Calculated properties

Formula; Space group; System; Theory; Remark; Result
Zr7TiC2N2; Imm2; -; OFR2; -; "density of electronic states g(E) within roughly 0.4 eV on either side of the Fermi level 0.609 states/eV per atom; ΔE_mix vs. Cmmm Zr₄CN and Cmmm Ti₄CN 26.16 meV per atom"
In₆AlAs₆Sb; R3m; -; DFT (PBEsol); -; "elastic tensor component C44 23.41 GPa; Hill-averaged Poisson ratio 0.296; Vickers hardness (empirical model) 3.918 GPa; vL (polycrystal) 4.071 km/s; polycrystalline transverse sound velocity 2.193 km/s; Debye temperature derived from elastic moduli 239.2 K"
TaZrC₂; Pmmn; -; DFT (PBEsol); -; ΔEf -0.84 eV atom⁻¹
Ca4Al3CoO10; C2; -; DFT (PBEsol); -; ΔEf -2.78 eV atom⁻¹
BaCaS₂; R-3m; -0.8% (0001) biaxial strain; WC; without LO-TO splitting; ω_max(Γ) 250 cm-1
Y₃CuO₆; P2/m; -; AM05; -; cell volume per atom 12.6 A^3/atom
Zr2Ni4ZnAl; P-3m1; -; HSEsol; -; density of electronic states g(E) within roughly 0.2 eV on either side of the Fermi level 0.546 states/eV per atom
MgCuAl; I4mm; -; HSE06 hybrid DFT; without LO-TO splitting; ω_max(Γ) 268 cm-1